Simulation summary

| compound | case | method | remark | result |
|---|---|---|---|---|
| Pca2₁ HfO2 with 18.8% Ce on the cation sites | cell and ions relaxed to zero stress, single Hf26Ce6O64 SQS cell, single-domain state, 1 along the long axis, 3 along P measured from the fluorite phase | r²SCAN+rVV10 | not checked against measurements | piezoelectric constant e33 -1.54 C/m²; piezoelectric constant e31 -1.27 C/m²; piezoelectric constant e32 -1.37 C/m²; piezoelectric constant e15 -0.12 C/m²; piezoelectric constant e24 0.65 C/m² |
| polar orthorhombic (Pca21) Hf0.5Zr0.5O2 with Mg on 3.12% of the cation sites and compensating vacancies on 1.56% of the O sites | (001) film at +3% biaxial strain, one quasi-random Zr16Hf15MgO63 cell, single domain, axis 1 the long one and 3 along the polarization as counted from fluorite | DFT (PBEsol) | not checked against measurements | piezoelectric constant e33 -2.32 C/m²; piezoelectric constant e31 -3.77 C/m²; piezoelectric constant e32 -2.27 C/m²; piezoelectric constant e15 -0.74 C/m²; piezoelectric constant e24 0.36 C/m² |
| wurtzite ZnO | stress-free, single domain | DFT (r2SCAN) | - | piezoelectric constant e33 1.26 C/m²; piezoelectric constant e31 -0.64 C/m²; piezoelectric constant e15 -0.50 C/m²; piezoelectric constant e31,f of a clamped film -1.29 C/m² |
| La-substituted wurtzite AlN (16.7% of all cation sites) with substitution limited to every second c-plane cation layer | no applied stress or strain, Al40La8N48 cell, mono-domain | DFT (LDA) | not checked against measurements | piezoelectric constant e33 1.29 C/m²; piezoelectric constant e31 -0.55 C/m²; piezoelectric constant e15 -0.61 C/m²; piezoelectric constant e31,f of a clamped film -0.99 C/m² |